Calculations on CaFe3C (Pm-3m) with DFT (r2SCAN) yield a volume per atom of 13.4 Å^3/atom.